Simulation summary

solid Lu(phen)(acac)3, molecular crystal, SG P21/c, 4 f.u./primitive cell, hypothetical packing modeled on the Er analog | rev-vdW-DF2 | mean Lu–O bond distance: 2.269 Å | mean Lu–N bond distance: 2.483 Å | shortest intermolecular oxygen–hydrogen contact distance: 2.23 Å | shortest intermolecular carbon–hydrogen contact distance: 2.56 Å | smallest intermolecular H–H separation: 2.23 Å | shortest intermolecular lutetium–carbon contact distance: 4.05 Å